Oxygen incorporated on the nitrogen sublattice neighboring a boron monovacancy in c-boron nitride (lowest formation energy configuration for each q) was studied in DFT-HSE06 (remark: it may have changed its form; not checked against measurements), where its transition level above the valence band top at -2% biaxial strain in the (001) plane in the most favourable orientation (-1/-2) equals 2.908 eV.
Within DFT-HSE06, an aluminum–arsenic divacancy in B3 aluminium arsenide (lowest formation energy configuration for each q) (remark: it may have changed its form; not checked against measurements) is found to have a transition level above the valence band top at -2% biaxial strain in the (001) plane in the most favourable orientation (+1/0) of 0.549 eV.